| Formula | Space group | System | Method | Remark | Result | experiment |
|---|---|---|---|---|---|---|
| trigonal In2BAs3 (11-20) surface | #156 | t_film = 4.0 Å | DFT (PBEsol) | - | conduction band minimum below the vacuum level 3.87 eV | - |
| trigonal TiCrSb2 | #164 | - | DFT (PBEsol) | doubtful | mean density of states in a window of roughly ±0.2 eV centred on EF 0.534 states/eV per atom; spin polarisation of the electronic states near the Fermi level -4.08 % | - |
| TiHfCN | Pm | Cl substituting for C (site 3 of 4), 12.5% Cl | DFT (PBEsol) | - | mean density of states in a window of roughly ±0.4 eV centred on EF 0.323 states/eV per atom | - |
| rock-salt LuBi (001) surface | - | t_film = 12.4 Å | revPBE | - | E_vac − EF 3.76 eV | - |
| 4H-SiC | P63mc | (10-10) surface, 10.7 Å film, hydrogen-capped | PBE+D4 | - | conduction band minimum below the vacuum level 2.43 eV | - |
| gamma-TiAl (110) surface | #123 | t_film = 17.9 Å | DFT (LDA) | doubtful: it includes the strain energy of another functional's geometry | E_surf 1.91 J/m^2 | - |
| monoclinic FeMo2Ni2 | #12 | - | DFT (PBE) | not the ground state | formation enthalpy -0.01 eV/atom | - |
| MgO | Fm-3m | Fe substituting for Mg, 1 in 27 | DFT (PBE) | - | lattice parameter a 4.251 Å; average distance from the dopant site to its 6 nearest neighbors 2.162 Å; atomic volume change ΔΩ/Ω0 0.301 % | - |
| tetragonal Fe6PtSi | #123 | - | DFT (PBE) | - | lattice parameter a 3.760 Å; unit-cell parameter c 6.853 Å; ρ_calc 9.567 g cm⁻³; ⟨dNN⟩ 2.510 Å; mean Si–neighbor distance (12 nearest neighbors) 2.536 Å | - |
| fluorite-type CoSi2 (111) surface | #225 | t_film = 9.2 Å | WC | - | E_vac − EF 5.23 eV | CoSi2 (Fm-3m): work function 4.4 eV |
| orthorhombic Sb2Se3 | #62 | 2D slab, 2 layers thick | rev-vdW-DF2 | - | conduction band minimum below the vacuum level 4.63 eV | Sb2Se3 (Pnma): electron affinity 4.15 eV |
| monoclinic WMo3Se2Te6 | #6 | - | r2SCAN+rVV10 | - | formation enthalpy -0.35 eV/atom | - |
| monoclinic WMoSi4 (110) surface | #12 | t_film = 5.9 Å | DFT (PBEsol) | - | E_vac − EF 4.99 eV | - |
| trigonal Sn2SSeTe2 | #156 | Cl(Te) defect (site 1 of 2), substitution level 1/8 | PBE+D3(BJ) | - | mean density of states in a window of roughly ±0.4 eV centred on EF 0.343 states/eV per atom | - |
| tetragonal Rb3Mn2Cl7 | #139 | - | AM05+U | - | largest local spin magnetic moment μ_spin 4.652 μ_B | ordered moment 4.2 μB (Sr3Ti2O7 type, for Mn, along c, grown from the melt, neutron diffraction) |
| Ge2Sb2Se5 | P-3m1 | - | DFT (LDA) | without LO-TO splitting | top zone-centre optical mode 211 cm-1 | - |
| orthorhombic Ga2AlSb3 (100) surface | #44 | t_film = 8.7 Å | PBEsol+D3(BJ) | - | conduction band minimum below the vacuum level 3.91 eV | - |
| LuTlAsCl | R3m | sheet, 2 layers | DFT (r2SCAN) | - | computed minimum vertical band gap 2.137 eV | - |
| zinc-blende InSb | F-43m | (110) surface, 13.7 Å film | DFT (r2SCAN) | doubtful: it includes the strain energy of another functional's geometry | E_surf 0.44 J/m^2 | - |
| rhombohedral W2CTa | #166 | Bi(Ta) defect, substitution level 1/7 | SevenNet-l3i5 (machine-learned potential) | - | energy of substitution 1.71 eV | - |
| tetragonal In4AlAs5 (100) surface | #119 | t_film = 6.4 Å | DFT (PBEsol) | - | ⟨dNN⟩ 2.582 Å; film thickness (nucleus to nucleus) 4.825 Å; minimum atomic pair distance r_min 2.455 Å | - |
| MgCdS2 | P3m1 | (11-20) surface, 10.2 Å film | HSE06@PBE | - | conduction band minimum below the vacuum level 3.57 eV | - |
| cubic Cs2NaInCl6 (110) surface | #225 | t_film = 7.4 Å | PBEsol+D3 | - | conduction band minimum below the vacuum level 3.55 eV | - |
| zinc-blende SiGe | - | - | DFT (LDA) | - | GH 62.42 GPa; Young's modulus (Voigt–Reuss–Hill average) 150.7 GPa; alloy formation energy referenced to the Fd-3m phases of silicon and germanium 20.94 meV atom⁻¹; Poisson's ratio νH in the Hill approximation 0.207; longitudinal wave velocity of the polycrystalline aggregate 6.451 km/s; polycrystalline shear wave velocity 3.920 km/s | - |